Formula	Space group	Case	Functional	Remark	Result
Cu2ZnSnS4	I-4	at 4 GPa	DFT (r2SCAN)	-	hole mass (harmonic mean over directions) 0.348 m_e
thiourea (CH4N2S)	Pnma	at 4 GPa	SG4	doubtful	hole mass (harmonic mean over directions) 1.025 m_e
Ge4Se3Te	Pm	-	rSCAN	-	hole mass (harmonic mean over directions) 0.369 m_e
ZrGeO4	P4/nbm	+2% biaxial strain in the (001) plane, other dimensions held	r²SCAN+D3(BJ)	doubtful	hole mass (harmonic mean over directions) 2.218 m_e
Ge₃SeTe₂	P3m1, #156	-	WC	-	hole mass (harmonic mean over directions) 0.309 m_e
LiNaRb₄B₂P₄	Cm, #8	-	WC	-	hole mass (harmonic mean over directions) 1.178 m_e
Ni₂Ca₅Sr₃S₁₂	R32, #155	biaxially strained by -0.8% in the (11-20) plane	DFT (r2SCAN)	-	hole mass (harmonic mean over directions) 0.724 m_e; energy relative to the unstrained cell 1.003 meV/atom; mean in-plane stress, positive in tension -0.807 GPa
ZnIn2GeAs4	I-42m	-	DFT (r2SCAN)	doubtful: the gap is so narrow that the bands may be inverted	hole mass (harmonic mean over directions) 0.052 m_e